Calculated properties

Task: estimate the r²SCAN result for the (1 0 3) facet of NiZnAl4 (I41/amd) (no spin).
Answer: surface energy σ 1.4 J m-2